Calculated properties

HSE06 gives fluorine replacing oxygen paired with gallium replacing magnesium in rock-salt MgO (charge +1, spin 1/2, about C4v symmetry, nucleus: F with 5 Mg at 1.95 to 2.21 Å, part of the defect, 2.55 Å from the atom with the most spin) (remark: this charge is never the stable one; in a test radical the isotropic part was over 25% off the all-electron value) an a_iso(¹⁹F) of 1023 MHz and an axial component b of the fluorine-19 hyperfine interaction (A∥ = a_iso + 2b) of 76.1 MHz. PBEsol on HSE06 geometries gives fluorine replacing oxygen paired with hafnium replacing germanium in α-quartz GeO2 (P3121) (charge 0, spin 1/2, about C1 symmetry, nucleus: F with 1 Hf at 1.97 Å, part of the defect, 2.41 Å from the atom with the most spin) (remark: this charge is never the stable one; in a test radical the isotropic part was over 25% off the all-electron value) an a_iso(¹⁹F) of 378 MHz and an axial component b of the fluorine-19 hyperfine interaction (A∥ = a_iso + 2b) of 156 MHz.